{"formula": "Mn3RhPd2As3", "sg": "Amm2", "xc": "DFT-r2SCAN", "mass density [g/cm³]": 8.26, "cohesive energy [eV/atom]": 4.00, "N(E_F) [per eV per atom]": 0.388}
{"formula": "V2O4F", "sg": "Pmmn", "xc": "DFT-r2SCAN", "net magnetic moment μ [μ_B/atom]": 0.00}
{"formula": "SrMg2As2", "sg": "P-3m1", "xc": "DFT-r2SCAN", "mass density [g/cm³]": 3.80, "cohesive energy [eV/atom]": 3.35}
{"formula": "Zn2Hf3Ta2O13", "sg": "P1", "xc": "DFT-HSE06", "ΔE_f [eV/atom]": -2.90}
{"formula": "MnSbF8", "sg": "C2", "xc": "r²SCANh", "V/N [Å3/atom]": 13.1}
{"formula": "Pb2MgF6", "sg": "R3", "xc": "DFT-HSE06", "computed lowest direct bandgap [eV]": 5.94}
{"formula": "PdBrCl", "sg": "P-1", "xc": "r²SCAN+rVV10", "V/N [Å3/atom]": 24.9}
{"formula": "Ta3N2", "sg": "P63/mcm", "xc": "DFT-r2SCAN", "net magnetic moment μ [μ_B/atom]": 0.00}
{"formula": "TmNi2Sn", "sg": "P63/mmc", "xc": "DFT-r2SCAN", "mass density [g/cm³]": 9.99, "E_hull (compound itself excluded from the hull) [meV atom⁻¹]": 35, "N(E_F) [per eV per atom]": 0.62}
{"formula": "CsCuSe4", "sg": "P21", "xc": "DD-r²SCANH with spin-orbit coupling", "computed electronic band gap [eV]": 2.11}
{"formula": "Sr2MnPtO6", "sg": "Fm-3m", "xc": "r²SCAN+U", "net magnetic moment μ [μ_B/atom]": 0.40}
{"formula": "Cs2CdGe", "sg": "P63/mmc", "xc": "DFT-r2SCAN", "V/N [Å3/atom]": 54.9}
{"formula": "Ba2ZnF6", "sg": "I4/mmm", "xc": "PBE0", "V/N [Å3/atom]": 15.4}
{"formula": "NbN", "sg": "P63/mcm", "xc": "DFT-PBE", "ΔE_f [eV/atom]": -0.93, "measured": "NbN (phase not stated): formation enthalpy -59 kcal/mol (298 K)"}
{"formula": "Pd5InSe", "sg": "P4/mmm", "xc": "DFT-r2SCAN", "V/N [Å3/atom]": 16.5}
{"formula": "IrTe6I3", "sg": "R-3c", "xc": "r²SCAN+D4", "net magnetic moment μ [μ_B/atom]": 0.00}